{"compound": "Cd5HgZn2Se8", "space_group": "P3m1", "method": "mBJ", "calculated Eg (direct) [eV]": 1.282}
{"compound": "GaC", "space_group": "P6₃/mmc, No. 194", "method": "rev-vdW-DF2", "volume per atom [Å³ per atom]": 12.8}